First-principles data

| compound | space group | method | remark | electron effective mass [m_e] |
|---|---|---|---|---|
| As1 Ca1 Cl1 Hg1 | R-3m, rhombohedral | r2SCAN+D4 | doubtful: the gap is so narrow that the bands may be inverted | 0.08 |
| F6 Ti1 Zn1 | Fm-3m, cubic | MS-PBEl | doubtful | 8.33 |
| Fr2 I6 K1 Lu1 | Fm-3m, cubic | PBEsol | - | 0.89 |
| Pb1 S8 Sn3 | R-3, rhombohedral | rev-vdW-DF2 | doubtful: the gap is so narrow that the bands may be inverted | 0.62 |
| Ca1 Ge1 Te2 | Pm, monoclinic | PBEsol | doubtful | 0.22 |
| Ac4 N2 Se3 | C2/m, monoclinic | HSE06 | doubtful: it relaxed to a cell whose proportions differ from the given one's by over 8% | 0.89 |
| CsInC2S6 | R-3 | TASK | doubtful | 0.79 |
| ordered Ga0.75Al0.25P0.5Sb0.5 | Cmm2, orthorhombic | mBJ | doubtful | 0.20 |
| ordered In0.8Al0.2Sb | R3m, rhombohedral | HSE06 | - | 0.03 |
| RbLi2ScAs2 | P-3m1 | SG4 | - | 0.57 |
| Li2 S5 Sr2 Th1 | C2/m, monoclinic | SG4 | - | 0.53 |
| Ba2CaBi2 | P-3m1 | HISS | - | 0.13 |
| I7 In1 Pb1 Sn1 | Cm, monoclinic | LDA | - | 0.63 |
| C1 Ga1 O1 Y1 | R-3m, rhombohedral | LDA | - | 0.54 |
| Li3 P1 Te4 | P-43m, cubic | MVS | - | 0.74 |
| As1 Ba4 Bi1 Mg2 Sb2 | Pm, monoclinic | PBEsol | - | 0.42 |
| orthorhombic perovskite YInO3 | - | r2SCAN | - | 0.39 |
| Mg3 Pb4 Se2 Te5 | R3m, rhombohedral | AK13 | - | 0.99 |
| O4 Sc1 V1 | Cmcm, orthorhombic | LDA | - | 1.04 |
| As1 La1 Mg1 O1 | P4/nmm, tetragonal | PBEsol | - | 0.37 |
| As4 Be1 Mg1 Si2 | I-4, tetragonal | PBEsol | - | 0.44 |
| S1 Sb2 Sn2 Te4 | P-3m1, trigonal | r2SCAN-L | doubtful: the gap is so narrow that the bands may be inverted | 0.13 |
| Cd3PbS3Te | P3m1 | optB88-vdW | - | 0.19 |
| Au2 S2 Se2 Si1 Zn1 | C2, monoclinic | PBEsol | - | 0.21 |